* manganese rhodium sulfide MnRh2S4 in I41/amd, #141, Pd substituting for Rh, 1/8 substitution: LDA (remark: doubtful: it includes the strain energy of another functional's geometry) substitutional energy 0.9 eV
* SnPbGeBr6 in P312: GLLB-SC harmonic mean of the directional hole effective masses 1.005 m0
* In6AlAs4Sb3 in Cm, #8: r²SCAN lattice constant a 7.653 angstrom, b-axis lattice constant 4.414 angstrom, cell parameter along the c axis 25.43 angstrom
* SiGe2N4 in P21/m, #11, (010) slab, 7.6 Å thick layer: PBEsol ionisation energy 5.9 eV